Simulation summary

HSE run on NpScBaO6 [P-31c, #163] finished: calculated band-gap energy = 3.1 eV
r²SCAN run on Cu7Ni5La [Imm2, #44] finished: calculated band-gap energy = 0.0 eV
HSE run on Zn2Au6Ni [C2/m, #12] finished: calculated band-gap energy = 0.0 eV
HSE run on NbAg3Br2Cl6 [C2/m, #12] finished: calculated band-gap energy = 1.6 eV